DFT results

crystal	system	method	remark	result
nickeline (nickel arsenide)	relaxed using the r2SCAN functional	r²SCAN + spin-orbit coupling + Boltzmann transport with a constant mean free path	the same calculation in r2SCAN missed its lab check; the lattice has imaginary phonons at 295 K in one or more functionals; the mean Hall coefficient's sign depends on the scattering that is assumed	ordinary weak-field Hall coefficient at 295 K (negative if electron-like) (field along a) 0.167 ×10⁻¹⁰ m³/C; ordinary weak-field Hall coefficient at 295 K (negative if electron-like) (field along c) -1.40 ×10⁻¹⁰ m³/C; ordinary weak-field Hall coefficient at 295 K (negative if electron-like) (averaged over directions) -0.355 ×10⁻¹⁰ m³/C
a-In–Ga–Zn–O with cation ratio In:Ga:Zn = 1:1:4	In atom (bonded to 5 O; 3.45 Å from the defect) at interstitial H (charge -1; as H on metal; nearest metals Zn at 1.6 Å, Zn at 2.0 Å, Zn at 2.5 Å, Zn at 2.7 Å and Zn at 3.1 Å)	DFT (r2SCAN)	not checked against measurements; a learned potential made the glass; usually not the lowest form at this charge; without the cell's charged background, about 0.2 eV higher per unit of positive charge; with the core hole its sign may differ	initial-state In 1s binding-energy shift (relative to its element's mean in the defect-free film) 0.34 eV; initial-state In 1s binding-energy shift (relative to the same atom without the defect) -0.01 eV
isolated system of one neutral phosphorus atom and one neutral vanadium atom	lowest-lying state found, unrestricted orbitals	scalar-relativistic r²SCAN	-	net number of unpaired spins (0.45 Å apart) 0.00; net number of unpaired spins (0.5 Å apart) 0.00; net number of unpaired spins (0.7 Å apart) 4; net number of unpaired spins (0.8 Å apart) 2; net number of unpaired spins (0.9 Å apart) 4; net number of unpaired spins (1 Å apart) 4
second transition state in the aqueous cleavage of the Si-C bond of Si(OH)F2-CH3 (a cluster model of a low-k organosilicate) by water	3 further explicit waters, in pure water, associative path; at this point: Si-C breaks and 2 H transfers	ωB97M-V/SMD//B3LYP-D4	-	Si-C Wiberg bond order (bond to the leaving group) 0.44; intrinsic atomic orbital charge on the central Si 1.92 e; intrinsic atomic orbital charge on the leaving C -0.90 e